| crystal | symmetry | case | theory | result |
|---|---|---|---|---|
| GeHf4Sc2Se12 | C2/m | - | r²SCAN | D_calc 6.16 g/cc; decomposition energy ΔEd (compound minus competing phases) 37 meV/atom; cohesive energy per atom 5.05 eV per atom |
| Cu2In2TeS3 | C2 | - | r²SCAN | hydrogenic donor binding energy 5.9 meV; effective donor Bohr radius aD 93.4 Å; static dielectric constant for point-charge screening 13.2 |
| Al16La15O48 | R32 | neutral V_O, O-rich | r²SCAN | formation energy E_f 0.1 eV |
| B4Mg2Mo | R-3m | - | LDA | D_calc 4.29 g/cc; decomposition energy ΔEd (compound minus competing phases) 74 meV/atom; density of states at the Fermi level 0.20 per eV per atom |
| SSn | I-4 | - | r2SCAN+rVV10 | hydrogenic donor binding energy 17.5 meV; effective donor Bohr radius aD 21.5 Å; static dielectric constant for point-charge screening 19.1 |
| CdLi2Se2 | P4_2/nmc | (102)-oriented surface | r2SCAN+rVV10 | specific surface energy 0.4 J m⁻² |
| N4Zr3 | R-3m | - | r²SCAN | total magnetic moment per atom 0.0 μB/atom |
| Rh2SbTe | P-6m2 | (10-11)-oriented surface | r2SCAN+rVV10 | specific surface energy 1.1 J m⁻² |
| Al2BiF3O3 | Pnma | - | r2SCAN+D4 | shear modulus μ 67 GPa; Young's modulus (Y) 149 GPa |
| Ba3NTe | Cmcm | (110)-oriented surface | GGA-PBEsol | electron work function 2.3 eV |
| AgCl6CuRe | P2_1 | - | r2SCAN+rVV10 | calculated band-gap energy 1.1 eV |
| BaHgO2 | R-3m | - | the study of doping limits (r2SCAN, against HSE06's band edges) | n-type Fermi-level pinning position below the conduction band edge 0.46 eV |
| CuLiLu2Se4 | P2/m | - | r2SCAN+rVV10 | formation energy from the elements -1.6 eV per atom |
| O12SnV4 | C2 | - | HSE06 | total magnetic moment per atom 0.0 μB/atom |
| Na2O4Se | Fddd | - | G₀W₀@r2SCAN | calculated Eg^QP (G₀W₀) 7.44 eV |
| IrSe2 | P-3m1 | - | r²SCAN | D_calc 9.52 g/cc; decomposition energy ΔEd (compound minus competing phases) 86 meV/atom; cohesive energy per atom 4.39 eV per atom; density of states at the Fermi level 0.62 per eV per atom |